Simulation summary

At the r²SCAN level, Ni3CoTe8 in P2/m shows a density of 7.52 g/cm³, an energy above competing phases of 65 meV/atom, a cohesive energy of 3.22 eV/atom and a states at Fermi level of 0.38 per eV per atom.

According to r2SCAN+U, MgV3O7 in Pnma has a density of 3.65 g/cm³ and an energy above competing phases of 30 meV/atom.

At the r2SCAN+U level, PbCdV2O8 in C2/m shows a density of 5.29 g/cm³ and an energy above competing phases of 30 meV/atom.

At the r2SCAN+rVV10 level, RbK3AcBi3S8 in R32 shows a density of 4.80 g/cm³, an energy above competing phases of 15 meV/atom and a cohesive energy of 3.73 eV/atom.